We ran ωB97M-V/C-PCM//B3LYP-D4 on the aqueous cleavage of the Si-Sb bond of SiH2(OH)-SbH2 (a cluster model of antimony-doped silicon) by water (3 additional explicit water molecules, pure water, direct pathway without an adduct) (remark: this method missed its lab check; the change with temperature is unreliable) and found that its base-10 logarithm of the per-bond Eyring rate (s⁻¹) in neat water at 80 °C is 3.0 and its base-10 logarithm of the per-bond Eyring rate (s⁻¹) in neat water at 160 °C is 3.5.
We ran ωB97M-V//ωB97X-D3(BJ) on the gas-phase dissociation guan⁻ → (CH3)2CHNC(N(CH3)2)NC(CH3)2 + H⁻ (parent molecule: the neutral radical of the N,N'-diisopropyl-2-dimethylamidoguanidinato ligand) (remark: not checked against measurements) and found that its dissociation energy D_0 is 2.36 eV.
We ran r2SCAN-D4/SMD//B3LYP-D4 with no outer waters on the 2-electron reduction of aqueous [SbF(OH)5]⁻ to [SbF(OH)3]⁻ with uptake of 2 H⁺ and loss of 2 H2O (remark: the same calculation in ωB97M-V/SMD missed its lab check; the method's mean absolute error on like measurements is 0.26 V) and found that its standard-state reduction potential referenced to SHE is 0.34 V.
When the metathesis reaction Co(CH2CHCH2)(CO)3 + Zn(C2H5)2 → Co(C2H5)(CO)3 + Zn(CH2CHCH2)(C2H5) in the gas phase is calculated with ωB97X-D3(BJ), the new Co–C bond length in the first product is 1.95 Å, the Mayer bond order of the first product's new cobalt–carbon bond is 0.90, the partial atomic charge (Hirshfeld) on Co in product 1 is -0.03 e, the new Zn–C bond length in the second product is 1.96 Å, the Mayer bond order between the newly bonded Zn and C atoms in the second product is 1.02 and the Hirshfeld charge on Zn in the second product is 0.49 e.
We ran ωB97M(2)//PBE0-D3(BJ) on the gas-phase reaction WO2Cl2 + H2O → WO2Cl(OH) + HCl (remark: not checked against measurements) and found that its ΔH_rxn at 298 K is 18.1 kJ mol⁻¹.
We ran PBE0-D3(BJ)//ωB97X-D3(BJ) on dissociative electron capture by BiCl yielding Bi⁻ + Cl in the gas phase (remark: not checked against measurements) and found that its thermodynamic threshold (T = 0 K) is 2.03 eV.
We ran ωB97M-V//ωB97X-D3(BJ) on the splitting of a free AsClBr molecule into neutral AsCl and Br fragments (remark: not checked against measurements) and found that its energy required to break the bond at T = 0 K is 2.54 eV.
When the gas-phase dissociative electron attachment e⁻ + HfCl3(OCH2CF3) → HfCl2(OCH2CF3) + Cl⁻ is calculated with PBE0-D3(BJ)//ωB97X-D3(BJ) (remark: not checked against measurements), the thermodynamic threshold (T = 0 K) is 1.70 eV.